RPBE on r2SCAN geometries predicts that dissolved Ag in NiSi2 in Fm-3m (rich limits set by the pure elements or spontaneous vacancies, ignoring other compounds) (remark: the same calculation in r2SCAN missed its lab check; this route is in doubt) has a Ni-rich equilibrium activation enthalpy of diffusion via V_Ni, with its most stable site as the zero of energy of 7.79 eV, an activation energy for Si-vacancy-mediated diffusion at equilibrium under Ni-rich conditions, referenced to the most stable site of 1.49 eV, an activation energy for Ni-vacancy-mediated diffusion at equilibrium under Si-rich conditions, referenced to the most stable site of 5.44 eV and a Si-rich equilibrium activation enthalpy of diffusion via V_Si, with its most stable site as the zero of energy of 1.95 eV.